## monoclinic ZrO₂, complex formed by lanthanum substituting for zirconium and an oxygen vacancy defect, charge -2, spin 1/2, on the O site with 3 Zr at a mean 2.09 Å, about C1 symmetry, nucleus: Zr with 6 O at 2.05 to 2.35 Å, 3.31 Å from the atom with the most spin
HSE06 results
remark: hardly checked against measurements for such a metal; much of the isotropic part may be the PAW potential's error; the isotropic part is numerically unsure by about 3 MHz; the orbital term is left out, and may be large; the isotropic part lacks core polarization
isotropic hyperfine parameter a for zirconium-91: 10.4 MHz

## β-Si₃N₄(0001) with a mixed termination of 6.0 NH and 6.0 F per nm², etch step (*N)SiF3 + CH3F(g) → *N(CH3) + SiF4(g) (CH3F breaking the last Si-N back bond; once the site has reacted with 2 HF), 1.50 nm² cell
HSE06-D3(BJ)//r2SCAN+rVV10 results
remark: one edge is a state of the slab's back
vacuum-referenced energy of the slab's lowest unoccupied state after reaction and desorption of any volatile product: -1.64 eV

## layered hexagonal AlN co-doped with 16.7 cat% Mg and 16.7 cat% Si, held flat, clamped to the wurtzite phase's (0001) plane at -2% biaxial strain, one quasi-random Al32Mg8Si8N48 cell
LDA results
remark: not checked against measurements
a-axis length: 3.038 Å
unit-cell parameter c: 4.564 Å

## a shorted capacitor of wurtzite Al0.67Sc0.33N (0001) between Pt(111) electrodes, 8 cation planes thick, ordered alloy with zigzag chains of the rarer cation, fcc Pt strained to fit the film, abrupt single-domain model, with Ta in place of the metal of the electrode's first plane at its top interface, polarized toward the top interface, planes counted from the interface that the polarization points away from
r2SCAN+rVV10 results
remark: not checked against measurements; an electrode reconstructed
out-of-plane polar cation–anion displacement in cation layer 1: 0.43 Å
out-of-plane polar cation–anion displacement in cation layer 2: 0.51 Å
out-of-plane polar cation–anion displacement in cation layer 3: 0.50 Å
out-of-plane polar cation–anion displacement in cation layer 4: 0.50 Å
out-of-plane polar cation–anion displacement in cation layer 5: 0.50 Å
out-of-plane polar cation–anion displacement in cation layer 6: 0.50 Å

## Si, complex formed by a substitutional aluminum dopant and a substitutional nitrogen dopant, net spin 0 μB at charge 0 and 1 μB at charge -1
HSE06 results
ε(0/−) − E_v: 1.08 eV
E_c − ε(0/−): 0.06 eV

## transition state for diffusion of O into the TiN(100) surface, the most weakly bound atom of an adsorbed layer of 5.6 O atoms/nm² (4 per cell), with the others left on the surface, between its most stable site on the surface and that up to 2.15 Å deep
rev-vdW-DF2 results
largest O-induced displacement of a host atom (all O atoms in the cell combined): 1.26 Å
total host strain energy E_strain from all O atoms in the cell: 8.33 eV

## Si₂Cl₆ on Si-terminated tetragonal MoSi₂(112) in the presence of preadsorbed bromine (4.8 × 10¹⁴ atoms/cm²), 1.24 nm² cell
rev-vdW-DF2 results
remark: this method missed its lab check on clean surfaces
E_ads (negative if bound): -0.38 eV
shift in adsorption energy vs. the clean surface (positive if weaker): 0.20 eV

## alpha-Al2O3 (R-3c), Cl on O's site next to F on O's site, charge +1, spin 1/2, about C1 symmetry, nucleus: O with 4 Al at 1.87 to 1.99 Å, 3.9 Å from the atom with the most spin
HSE06 results
remark: this charge is never the stable one
¹⁷O Fermi contact term: -34.9 MHz
uniaxial hyperfine constant b of the oxygen-17 nucleus (A∥ = a + 2b): -2.39 MHz
spin density integrated over the atom's Voronoi cell: 0.022 electrons
s-projected spin magnetization within the atom's PAW sphere: 0.004 electrons
local p-channel spin population (PAW-sphere projection): 0.009 electrons

## gaseous V(SMe)4, name: tetrakis(methanethiolato)vanadium
G0W0@ωB97X-D3(BJ)//ωB97X-D3(BJ) results
remark: not checked against measurements
E_B of occupied level 1 (numbered from the HOMO, degenerate levels grouped): 8.5 eV
E_B of occupied level 2 (numbered from the HOMO, degenerate levels grouped): 8.6 eV
E_B of occupied level 3 (numbered from the HOMO, degenerate levels grouped): 9.3 eV
E_B of occupied level 4 (numbered from the HOMO, degenerate levels grouped): 9.8 eV
E_B of occupied level 5 (numbered from the HOMO, degenerate levels grouped): 9.9 eV
E_B of occupied level 6 (numbered from the HOMO, degenerate levels grouped): 10.0 eV

## fcc Ir Σ7(321)[1̄11] symmetric tilt GB with Mo solute, substituting for Ir, 3.62 solute atoms per nm²
r2SCAN results
remark: the solute's site lies off the boundary plane
smallest distance between an molybdenum atom and any iridium atom: 2.61 Å
molybdenum solute charge by Bader partitioning: 1.20 e
solute-induced expansion normal to the boundary (relative to the clean boundary): 0.01 Å

## Al(CH3CH(CH2)CH3) adsorbed on Al-terminated Ni2Al3(10-11)
r2SCAN+rVV10//rev-vdW-DF2 results
remark: the same calculation in rev-vdW-DF2 missed its lab check
formation energy referenced to solid Al and gas-phase CH₄ and H₂: 2.01 eV

## amorphous In-Ga oxide (In:Ga = 1:2), In atom (with a share of the trapped electrons; neighbours O at 2.11, 2.32, 2.35, 2.39 and 2.44 Å; nearest metal In at 2.86 Å; 2.84 Å from the defect) at interstitial H (charge -1; as a hydroxyl; nearest metals Ga at 2.5 Å, Ga at 2.5 Å, Ga at 2.5 Å, Ga at 2.6 Å and In at 2.8 Å)
r2SCAN results
remark: a learned potential made the glass; metals trap two of the electrons, and in HSE06 such forms are almost never as stable as charge +1; includes a lasting rearrangement of the glass
s-electron gain inside the atomic sphere vs. the same atom with no defect: 0.11

## the reaction Rh(C2H4)2(acac)* → Rh(C2H4)(acac)* + C2H4* on Rh(111) precovered with 6.4 CH3 per nm², 1.57 nm² cell, acac: acetylacetonate
harmonic transition-state theory on RPBE//rev-vdW-DF2 results
remark: a lower path may have been missed; DFT didn't follow the whole path; may be too fast, as any rise to the separated fragments isn't counted
common logarithm of the reaction probability per surface collision from the gas phase at 300 °C, layer blocking not included: -39.3

## rocksalt AlN co-doped with 2.08% Si on the cation sublattice and 2.08% C on the anion sublattice, stress-free, one quasi-random Al47SiCN47 cell
r2SCAN+rVV10 results
Bader charge of Al (average): 2.54 e
Bader charge of Si (average): 3.10 e
Bader charge of N (average): -2.54 e
Bader charge of C (average): -3.18 e

## amorphous InGaZnO4 with 6.9 OH per nm², band of the umbrella of CH3 bonded to Si (2 modes per cell) at the reacting site before the step O-H* + O-SiMe2(NMe2)* → (O)2SiMe2* + HNMe2 (earlier: SiMe2(NMe2)2 binds at O-H and loses NMe2 as HNMe2), 1.2 nm² cell
PBEsol results
remark: not checked against measurements; one small patch, and a learned potential made the glass; rough, from few k-points
IR intensity per cell summed over both in-plane directions: 94 km/mol

## freestanding GaN thin film with (110) surfaces and 7 cation layers derived from the Fm-3m rocksalt structure, bare
r2SCAN+rVV10 results
remark: not checked against measurements; unsure, as the film's gap is nearly or fully closed in r2SCAN+rVV10; it may have no barrier to the lower form; only metastable
ΔE above the lowest-energy configuration found for the same film: 386 meV per cation

## gaseous CoCp(py)⁺, quartet, cation of: (cyclopentadienyl)(pyridine)cobalt
ωB97X-D3(BJ) results
zero-point energy E_ZP: 4.808 eV

## sinoite (Si₂N₂O), bismuth substituting for silicon, charge 0, spin 1/2, about C1 symmetry, nucleus: Si with 1 O at 1.61 Å and 3 N at 1.68 to 1.75 Å, 4.83 Å from the atom with the most spin
PBEsol on HSE06 geometries results
remark: the isotropic part lacks core polarization
isotropic hyperfine interaction with the ²⁹Si nucleus: 4.30 MHz
axial component b of the ²⁹Si hyperfine tensor (A∥ = a + 2b): -1.29 MHz

## 4H-SiC, complex formed by beryllium substituting for silicon and chlorine substituting for carbon, 4H polytype, charge -1, on the Si site with 4 C at 1.88 to 1.89 Å and the C site with 4 Si at 1.88 to 1.90 Å, atom: Be with 3 C at 1.81 Å and 1 Cl at 2.22 Å, part of the defect
r2SCAN results
ground-state q_Bader(Be): 1.64 e

## gaseous Co(CO)(NO)(PF3), name: carbonyl(nitrosyl)(trifluorophosphine)cobalt
binary-encounter-Bethe (BEB) theory on G0W0 levels//ωB97X-D3(BJ) results
remark: not checked against measurements; spin-contaminated
total EI cross section (70 eV): 15.3 Å²
total EI cross section (100 eV): 16.1 Å²
total EI cross section (200 eV): 14.6 Å²
total EI cross section (500 eV): 9.67 Å²
total EI cross section (1000 eV): 6.18 Å²

## cubic Sc₂O₃ (#206), cobalt at an interstitial site
r2SCAN results
nearest-neighbour Co–O distance, charge state +4: 1.90 Å
nearest-neighbour Co–O distance, charge state +3: 1.95 Å
nearest-neighbour Co–O distance, charge state +2: 2.08 Å
nearest-neighbour Co–O distance, charge state +1: 2.13 Å
nearest-neighbour Co–O distance, charge state -1: 1.87 Å
nearest-neighbour Co–O distance, charge state -2: 1.85 Å

## O dopant at the coincidence-site-lattice interface between Mo(110) and two stacked graphene sheets, one solute atom per 1.12 nm², matched at 16:22 surface cells, rotated by 6.2°, graphene strained by -0.1% and -2.6%
rev-vdW-DF2 results
remark: the same calculation in r2SCAN missed its lab check; an idealized interface, with no sites tried inside the graphene
Rice-Wang strengthening potency per solute atom for solute remaining on graphene after fracture (negative for an embrittler): 4.02 eV

## gas-phase reaction CpIn + HCl → InCl + C5H6
r2SCAN-D4//ωB97X-D3(BJ) results
remark: the same calculation in ωB97M-V missed its lab check on activation energies
activation enthalpy at 298 K relative to the separated reactants on the singlet surface: 18.4 kJ/mol

## Al on a Hf site at the (1̄11) twin boundary of monoclinic HfO₂, charge -1, one solute atom per 1.32 nm²
HSE06 results
remark: not checked against measurements; no finite-size charge correction; the two grains differ in potential
lowest segregation energy, referenced to a substitutional site in bulk HfO₂ (negative values favour segregation): -0.65 eV